SevenNet-0 (machine-learned potential) run on La2BiO2 [I4/mmm], neutral Bi vacancy, 25-atom cell, from the pure elements finished: ΔEf = 0.28 eV